Computed values

Calculations on Al-site Mo at the [001] symmetric tilt Σ5 (210) boundary in the L1₂ intermetallic Al₃Sc (on the Al site under the strongest compression, 1 solute/1.12 nm²) with r2SCAN (remark: not checked against measurements) yield a segregation energy from a substitutional site in bulk Al3Sc (negative if bound) of -0.48 eV.